Calculated properties

Task: estimate the DFT (PBE) result for orthorhombic PbS3Zr (#62).
Answer: formation energy from the elements -1.16 eV/atom

Task: estimate the r2SCAN+rVV10 result for tetragonal ClCs4I3 (#123).
Answer: formation energy from the elements -1.91 eV/atom